DFT results

Q: What does GGA-PBEsol give for Zr$_4$RhCu (space group I422)?
A: The resistivity of a square wire of width 8 nm at 300 K is 94.8 μΩ cm.

Task: estimate the r2SCAN+rVV10 result for MnAlSi (space group Fdd2).
Answer: net magnetic moment μ 0.0 μB per atom